Simulation summary

Within WC, a two-dimensional structure of Bi2 Br2 Hf1 Zr1 is found to have a calculated bandgap of 0.00 eV. Mo5 W2 (space group C2/m, #12) (-1% strain applied along the [001] axis) was studied in WC, where its calculated bandgap equals 0.00 eV. Within mBJ, As3 Ga2 In1 (space group Cm, #8) is found to have a calculated bandgap of 0.81 eV. Mo1 N3 Zr2 (space group P-3m1, #164) (-0.8% strain applied along the [0001] axis) was studied in PBEsol, where its calculated bandgap equals 0.00 eV. Within GW (G0W0@LDA), Mo1 Se3 Te1 W1 (space group P3m1, #156) (-4.5% strain applied along the [1-100] axis) (remark: doubtful) is found to have a calculated bandgap of 0.73 eV. A two-dimensional structure of Hf1 Se2 (under an in-plane biaxial strain of +0.8%) was studied in PBE+SOC, where its calculated bandgap equals 0.40 eV. Within PBEsol, Hf2TaSe6 (space group P-3m1) is found to have a calculated bandgap of 0.00 eV. Ge5Sn (space group P-62m) was studied in PBE, where its calculated bandgap equals 0.00 eV. CuHgZnO3 (space group Cm) (at 8 GPa) was studied in RPBE, where its calculated bandgap equals 0.00 eV. Al1 Ga1 Se4 Zn1 (space group I-4, #82) (P = 0.5 GPa) was studied in HSE06@PBE, where its calculated bandgap equals 2.92 eV. Within PBEsol, WO3 (space group Pm-3m) (+2.4% biaxial strain in the (001) plane) is found to have a calculated bandgap of 0.42 eV. In experiments on unstrained WO3 (P21/c), the band gap is 2.62 eV. In5AlP6 (space group Pm) was studied in LDA, where its calculated bandgap equals 0.52 eV.